r²SCAN predicts that Ba2N2F (C2/c) ((001) in-plane biaxial strain of -2%) has a mean atomic volume of 19.3 Å³/atom.

HSE gives RuRhAl2 (Fm-3m) (on the lattice of RuNiAl2) an electronic density of states near the Fermi level (within about 0.2 eV) of 0.188 states/eV per atom and a Fermi velocity averaged over the Fermi surface of 11.80 10⁵ m/s.

AM05 gives Be4IrGa (F-43m) a mean atomic volume of 9.4 Å³/atom.

M11-L predicts that Hf3SSe5 (R3) has a hole effective mass m_h* harmonically averaged over directions of 0.356 m_e.

GGA-PBEsol predicts that CsAgBr2 (P4/mmm) (remark: doubtful: the cell and its end members may not have kept one structure) has a mixing enthalpy with respect to Fm-3m AgBr and Fm-3m CsBr of 289.2 meV/atom.

LDA gives Cs3Li3P2 (R-3m) a C33 of 29.64 GPa, a C44 of 9.47 GPa, a Poisson's ratio (Hill) of 0.354, a longitudinal acoustic velocity (polycrystalline average) of 2.860 km s⁻¹, a speed of sound (shear waves, polycrystal) of 1.361 km s⁻¹ and a Debye temperature (elastic) of 148.2 K.

GFN1-xTB (tight binding) predicts that B2NP (P-4m2) ((110) in-plane biaxial strain of -3%) has an E_strain of 25.99 meV/atom and a half-trace of the in-plane stress tensor (compression negative) of -16.49 GPa.

r²SCAN+rVV10 predicts that Ti2S2SeTe (P3m1) has a mean atomic volume of 22.1 Å³/atom.